Task: estimate the r²SCAN result for hexagonal Al$_9$Os$_2$Ba (P6/mmm, no. 191).
Answer: formation energy -0.41 eV per atom

Task: estimate the r²SCAN result for monoclinic Al$_4$LaC$_3$N (Cm, no. 8).
Answer: density 4.39 g/cm³, energy above competing phases -2 meV/atom and cohesive energy 5.70 eV/atom

Task: estimate the HSE06 result for rhombohedral AlBiO$_3$ (R3c, no. 161).
Answer: net magnetic moment 0.00 μB per atom

Q: What does r²SCAN give for tetragonal Ga$_2$Rh$_2$La (P4/nmm, no. 129)?
A: The volume is 18.8 Å³ per atom.

Task: estimate the r2SCAN+U result for orthorhombic Ni$_3$NaO$_6$ (Cmcm, no. 63).
Answer: formation energy -1.04 eV per atom

Task: estimate the r2SCAN+rVV10 result for monoclinic PdFe$_2$S$_6$ (P2$_1$/c, no. 14).
Answer: formation energy -0.42 eV per atom

Task: estimate the VASP (PBEsol with hybrid band edges) result for a crystal of GaSb with zinc doping of 10^20.05 per cm³, thermally annealed at 400 °C following 700 °C growth at anion share 0.7 under hydrogen at 10^−1 bar.
Answer: log10 of the holes per cm³ 20.05, acceptor level 0.0107 eV, log10 of the compensating charge per cm³ 17.13, log10 of the solubility per cm³ 20.40 and supersaturation -0.212 eV

Q: What does counterpoise-corrected MP2/CBS with CCSD(T) correction for pairs and strains give for the structure with chemical formula (HF)(HBr)$_3$(H$_2$O)?
A: The binding per molecule is 17.2 kJ/mol.